First-principles data

## Mg6PtO8 (space group Cmcm), (120) surface
r2SCAN meta-GGA results
ionization energy: 5.00 eV

## BaFe2As2 (space group I4/mmm), (001) surface
r2SCAN meta-GGA results
ionization energy: 1.17 eV

## (121) orthorhombic BeCoAlO4 surface (space group Pnma, No. 62), spin-restricted
r2SCAN meta-GGA results
ionization energy: 6.54 eV

## (010) M′-type neodymium tantalate surface
r2SCAN meta-GGA results
remark: 4f levels left out
ionization energy: 7.38 eV

## (0001) trigonal CsReSiN4 surface (space group P-3m1, No. 164)
r2SCAN+rVV10 results
ionization energy: 4.11 eV

## (10-10) hexagonal CuSc3SiS7 surface (space group P6_3, No. 173)
r2SCAN meta-GGA results
ionization energy: 5.73 eV

## (111) orthorhombic Rb2VSe3 surface (space group Cmcm, No. 63)
r2SCAN+rVV10 results
ionization energy: 3.68 eV

## (-112) triclinic CaYAlHfO6 surface (space group P-1, No. 2)
r2SCAN meta-GGA results
ionization energy: 6.08 eV

## (11-20) rhombohedral BeAl2C2 surface (space group R3m, No. 160)
r2SCAN meta-GGA results
ionization energy: 5.00 eV

## (100) orthorhombic NaCuHfSe3 surface (space group Pnma, No. 62)
r2SCAN meta-GGA results
ionization energy: 3.49 eV

## (100) monoclinic Sr4Ti5O14 surface (space group C2/m, No. 12)
r2SCAN+U results
ionization energy: 5.46 eV

## (10-2) monoclinic Bi3FeO7 surface (space group P2_1, No. 4)
r2SCAN+U+rVV10 results
ionization energy: 5.34 eV

## (001) scheelite-type lanthanum arsenate surface
r2SCAN meta-GGA results
ionization energy: 7.19 eV

## (11-20) rhombohedral Ba2CaB2N4 surface (space group R-3m, No. 166)
r2SCAN meta-GGA results
ionization energy: 3.51 eV

## InGa2Sb3 (space group Cc), (010) surface
r2SCAN+rVV10 results
ionization energy: 4.68 eV

## (100) monoclinic Ga5O6N surface (space group C2/m, No. 12)
r2SCAN+rVV10 results
ionization energy: 7.99 eV

## CaHf(BO3)2 (space group R-3), (01-12) surface
r2SCAN meta-GGA results
ionization energy: 7.80 eV

## (010) triclinic NaLi3MoO5 surface (space group P-1, No. 2)
r2SCAN+U results
ionization energy: 4.84 eV

## (012) orthorhombic Be7C2N2 surface (space group Pmma, No. 51)
r2SCAN meta-GGA results
ionization energy: 3.94 eV

## orthorhombic strontium lanthanum aluminate (SrLaAlO4) (space group Cmcm, No. 63), (010)-oriented surface
r2SCAN meta-GGA results
ionization energy: 4.14 eV

## (201) orthorhombic K2TiS3 surface (space group Cmcm, No. 63)
r2SCAN+rVV10 results
ionization energy: 4.78 eV

## orthorhombic Ag2SO4 (space group Fddd), (111) surface
r2SCAN meta-GGA results
ionization energy: 5.71 eV

## (101) orthorhombic SrSmCuS3 surface (space group Pnma, No. 62)
r2SCAN meta-GGA results
remark: 4f levels left out
ionization energy: 4.72 eV

## Cu3Ge2Nb2O12 (space group C2/m), (010) surface
r2SCAN+U results
ionization energy: 6.39 eV